Computed values

* amorphous In-Ga-Zn oxide (In:Ga:Zn = 1:1:2), Ga atom (neighbours O at 1.81, 1.84, 1.85 and 1.90 Å; nearest metal Zn at 2.84 Å), defect-free, quenched sample 3: LAK ΔSCF on r2SCAN geometries (remark: not checked against measurements; a learned potential made the glass) E_B(Ga 2p) − ⟨E_B(Ga 2p, defect-free film)⟩ 0.30 eV
* HCN adsorbed on Al-terminated Al3Ta(110): detailed balance with unit sticking on r2SCAN+rVV10//rev-vdW-DF2 (remark: the same calculation in rev-vdW-DF2 missed its lab check on binding energies) base-10 logarithm of the desorption rate constant in s⁻¹ at 200 °C 2.8, base-10 logarithm of the desorption rate constant in s⁻¹ at 300 °C 5.3, base-10 logarithm of the desorption rate constant in s⁻¹ at 400 °C 7.0
* diamond cubic Si [Fd-3m], B on Si's site next to interstitial F, charge 0, atom: B with 4 Si at 2.01 to 2.09 Å, part of the defect: PBEsol ΔSCF on r2SCAN geometries (remark: such values missed their lab check, which had only other elements; one k-point can split like atoms by about 0.3 eV) ΔE_B(B 1s) relative to B_Si (q = -1) 0.24 eV
* Mo(NMe2)4 adsorbed on amorphous Al2O3 with 7.2 OH per nm², coverage 0.90 × 10¹⁴ cm⁻², molecular state: r2SCAN+rVV10 (remark: one small patch, and a learned potential made the glass; the surface is metastable, as it has a lower form; at best metastable, as a reacted form is lower in r2SCAN+rVV10) Bader charge on the adsorbate (net, positive for electron loss) 0.02 e, vacuum-level change caused by the adsorbate -1.06 eV
* amorphous Si2N2O network, reaction Si-O + H2 → Si-H + H-O of one molecule with one Si-O bond, a single typical 1.6 Å bond between the attacked Si (bound to 3 O, 1 N) and the leaving O (bound to 2 Si, bond angle 145°): r2SCAN+rVV10 (remark: not checked against measurements; a learned potential made the glass) encounter complex energy relative to the infinitely separated molecule and glass -0.07 eV
* slab model of the orthorhombic Pca21 HfO2 (010) surface (free-standing, 2 cation layers), uncapped clean surfaces, c-axis polar: r2SCAN+rVV10 (remark: this method missed its lab check) percentage change from bulk in the separation of cation layers 1 and 2 (labelled from the surface inwards, mean of upper and lower faces) -8.4 %
* chain-C6 adsorbed on Al-terminated Al3Ti(110), chain-C6: a chain of bare carbon atoms: rev-vdW-DF2 Bader charge on the adsorbate (net) -5.11 e, adsorbate-induced work function change, one adsorbate per 1.4 nm² -0.09 eV, highest harmonic vibrational frequency of the adsorbate 1757 cm^-1
* polar orthorhombic (Pca21) Hf0.5Zr0.5O2 with Ge on 6.25% of the cation sites, (001) film at -3% biaxial strain, one quasi-random Hf15Zr15Ge2O64 cell, uniform polarization reversal with oxygen crossing the cation planes, through Pbcm: HSE06 on r2SCAN+rVV10 geometries (remark: not checked against measurements) switching barrier E_b 140.3 meV per formula unit